## W2MoPt (P4/mmm)
PET-MAD-S 1.6 (machine-learned potential) results
formation energy from the elements: 0.0 eV per atom

## discandium trisulfide (Sc2S3) (No. 167)
DFT (PBEsol) results
formation energy from the elements: -1.9 eV per atom
experiment: Sc2S3 (Fddd): formation enthalpy = -1171.5 kJ/mol, or -2.4284 eV/atom (298 K)

## Pd3Ge2 (No. 164)
optB88-vdW results
formation energy from the elements: -0.3 eV per atom

## Cs2ScAlTe4 (C2)
DFT (PBEsol) results
formation energy from the elements: -1.0 eV per atom